W2Ga2Al7, (010) film, about 12 Å thick (on the ordered crystal's own axes), with Pb for the outermost Ga
functional: HSE06
density of states within about 0.2 eV of the Fermi level: 0.338 states/eV per atom

Cu$_{2}$P(1 0 0) slab (P4/nmm), film thickness 10.9 Å
functional: mBEEF
density of states within about 0.2 eV of the Fermi level: 0.343 states/eV per atom

Ta$_{2}$RuCoSi$_{2}$ (R$\bar{3}$m)
functional: LDA
density of states within about 0.2 eV of the Fermi level: 0.799 states/eV per atom

SrNiCu$_{2}$(11$\bar{2}$0) slab (R$\bar{3}$m), film thickness 4.1 Å
functional: HSE06
density of states within about 0.2 eV of the Fermi level: 0.413 states/eV per atom